r2SCAN+rVV10 gives HfSSe [P63mc] (-0.75% uniaxial strain along [1-100]) a strain energy of 0.606 meV per atom and a σ (uniaxial, tension positive) of -1.000 GPa.